Calculations on Sc2CdGa2 [P4/mbm] with HISS yield an average DOS within approximately ±0.2 eV of the Fermi level of 0.431 states/eV per atom.

With r²SCAN, we obtain for CoPt2Cu5 [I4/mmm] (on the lattice of CoPt2Ni5) an average DOS within approximately ±0.2 eV of the Fermi level of 0.410 states/eV per atom and a highest spin magnetic moment among all atomic sites of 1.940 μB.

Calculations on zinc-blende CoN with PBEsol yield an average DOS within approximately ±0.2 eV of the Fermi level of 0.719 states/eV per atom and an average band velocity magnitude at E$_{F}$ of 4.985 10⁵ m/s.

Calculations on nickel antimonide (Ni$_{3}$Sb) [I4/mmm] with r²SCAN yield an average DOS within approximately ±0.2 eV of the Fermi level of 0.725 states/eV per atom, an average band velocity magnitude at E$_{F}$ of 4.101 10⁵ m/s, a Hill shear modulus of 56.81 GPa, an E$_{VRH}$ of 154.8 GPa, a second-order elastic constant C$_{11}$ of 256.3 GPa and a second-order elastic constant C$_{12}$ of 137.9 GPa.

Calculations on gold tin antimonide (AuSn$_{5}$Sb$_{4}$) [I4/mmm] with PBEsol yield an average DOS within approximately ±0.2 eV of the Fermi level of 0.540 states/eV per atom.

Calculations on sudovikovite (PtSe$_{2}$) (uniaxial [11$\bar{2}$0] strain of -1%) with r²SCAN+D3(BJ) yield an average DOS within approximately ±0.2 eV of the Fermi level of 0.134 states/eV per atom, an energy relative to the unstrained structure of 0.774 meV/atom and a uniaxial stress (+ tensile, − compressive) of -1.255 GPa.

With PBEsol, we obtain for intermetallic RhAu$_{8}$ [I4/mmm] (uniaxial [001] strain of -3%) an average DOS within approximately ±0.2 eV of the Fermi level of 0.540 states/eV per atom, an energy relative to the unstrained structure of 1.373 meV/atom and a uniaxial stress (+ tensile, − compressive) of -0.844 GPa.

Calculations on Ti2Al7 [Fmmm] with r²SCAN yield an average DOS within approximately ±0.2 eV of the Fermi level of 0.469 states/eV per atom.

With LDA, we obtain for Mg5Hg3 [Cmmm] an average DOS within approximately ±0.2 eV of the Fermi level of 0.329 states/eV per atom.

Calculations on Zr4FeNiAs2 [Pm] with N12 yield an average DOS within approximately ±0.2 eV of the Fermi level of 0.847 states/eV per atom.

Calculations on ZrTiCN [P4mm] with r²SCAN yield an average DOS within approximately ±0.2 eV of the Fermi level of 0.244 states/eV per atom.

Calculations on Sb2STe2 [C2/m] with mBEEF yield an average DOS within approximately ±0.2 eV of the Fermi level of 0.320 states/eV per atom.

Calculations on intermetallic MnCu$_{4}$Hg$_{5}$ [P4/mmm] (ε$_{biax}$ = -2.4% in the (001) plane) with r²SCAN yield an average DOS within approximately ±0.2 eV of the Fermi level of 0.301 states/eV per atom, a spin polarization ratio near the Fermi energy of -8.39 %, a highest spin magnetic moment among all atomic sites of 4.119 μB and a mean biaxial stress (tension positive) of -1.974 GPa.

With HSE06, we obtain for intermetallic Pt$_{2}$AgAuGa$_{4}$ [Pm] (ε$_{biax}$ = +2% in the (010) plane) an average DOS within approximately ±0.2 eV of the Fermi level of 0.204 states/eV per atom and a mean biaxial stress (tension positive) of 2.248 GPa.

Calculations on PtVSe3Te [Cm] ((100) in-plane biaxial strain of +1%) with r²SCAN+D3(BJ) (remark: doubtful: the average over energy may be far from the value at the Fermi level itself, and can even change the other way) yield an average DOS within approximately ±0.2 eV of the Fermi level of 0.223 states/eV per atom and a spin polarization ratio near the Fermi energy of 25.39 %.

With HSE12s, we obtain for barium indium bismuth antimonide (Ba$_{6}$InBiSb) [P$\bar{6}$] an average DOS within approximately ±0.2 eV of the Fermi level of 0.791 states/eV per atom.

With PBEsol, we obtain for CeAuOS [Cmme] (+1.8% shear strain between [010] and [001]) (remark: doubtful) an average DOS within approximately ±0.2 eV of the Fermi level of 1.738 states/eV per atom.

With HSE06, we obtain for cubic perovskite Rh$_{3}$ScB an average DOS within approximately ±0.2 eV of the Fermi level of 0.488 states/eV per atom.

Calculations on MoPt2-type Ni$_{2}$V (shear strain of +4.5% between the [010] and [100] directions) with LDA yield an average DOS within approximately ±0.2 eV of the Fermi level of 0.812 states/eV per atom, an average band velocity magnitude at E$_{F}$ of 3.677 10⁵ m/s, an energy relative to the unstrained structure of 10.45 meV/atom and a shear stress component of 7.021 GPa.

With r²SCAN, we obtain for intermetallic Zr$_{3}$Pd$_{2}$NiAl$_{3}$ [P$\bar{6}$2m] (uniaxial ε_[11$\bar{2}$0] = +1%, ε$_{⊥}$ = 0) an average DOS within approximately ±0.2 eV of the Fermi level of 0.396 states/eV per atom, an energy relative to the unstrained structure of 1.173 meV/atom and a uniaxial stress (+ tensile, − compressive) of 2.271 GPa.

With r²SCAN, we obtain for intermetallic LaPt$_{3}$ [Pm$\bar{3}$m] an average DOS within approximately ±0.2 eV of the Fermi level of 0.553 states/eV per atom and an average band velocity magnitude at E$_{F}$ of 4.706 10⁵ m/s.

With PBEsol, we obtain for Al$_{2}$Co$_{2}$Ir$_{2}$CuHf [P$\bar{4}$m2] (ε$_{biax}$ = +1.5% in the (001) plane) an average DOS within approximately ±0.2 eV of the Fermi level of 0.376 states/eV per atom, an energy relative to the unstrained structure of 4.500 meV/atom and a mean biaxial stress (tension positive) of 3.863 GPa.

With r²SCAN, we obtain for AlTi$_{4}$GeC$_{2}$ [P$\bar{6}$m2] an average DOS within approximately ±0.2 eV of the Fermi level of 0.374 states/eV per atom.

With WC, we obtain for iridium cadmium silicide (Ir$_{4}$Cd$_{3}$Si) [I4/mmm] an average DOS within approximately ±0.2 eV of the Fermi level of 0.371 states/eV per atom.